## aqueous oxidation of the Ge-Ge bond of GeH3-GeH3 (a cluster model of germanium) by H2O2 with HCl, one-step oxidation by 1 molar preassociated etchant with 3 added explicit waters
ωB97M-V/SMD//B3LYP-D4 results
remark: this method missed its lab check; probably too high, as this functional overestimates saddles with a long O-O bond
ΔG‡ relative to separated reactants for 2 Ge-O bonds forming, Ge-Ge bond breaking, O-O bond breaking and H transfer, 25 °C: 152.8 kJ mol⁻¹

## oxidative attack of H2O2 together with HCl on the Si–Si bond of the silicon model cluster SiH2(SiH3)-SiH3 in water, one-step oxidation by 1 molar preassociated etchant with 3 added explicit waters
ωB97M-V/SMD//B3LYP-D4 results
remark: this method missed its lab check
ΔG_TS relative to separated reactants, 2 Si-O bond formations, Si-Si scission, O-O scission and transfer of 2 H, 25 °C: 133.3 kJ mol⁻¹

## H2O2 oxidation of the Ge–Ge linkage of GeH2(GeH3)-GeH3 (a molecular model of germanium) in water, oxidation by a one-step mechanism, 1 mol dm⁻³ etchant, 3 explicit water molecules added
ωB97M-V/C-PCM//B3LYP-D4 results
remark: this method missed its lab check
ΔG_TS relative to separated reactants, 2 Ge-O bond formations, Ge-Ge scission and O-O scission, 25 °C: 180.3 kJ mol⁻¹

## water-phase oxidation of Ge-H in the SiGe model cluster GeH2(SiH3)-H by H2O2 with HCl, one-step oxidation by 1 molar preassociated etchant with 3 added explicit waters
ωB97M-V/C-PCM//B3LYP-D4 results
remark: this method missed its lab check; probably too high, as this functional overestimates saddles with a long O-O bond
free-energy barrier from the separated reactants for formation of the Ge–O and H–O bonds with cleavage of the Ge–H and O–O bonds at 25 °C: 132.7 kJ mol⁻¹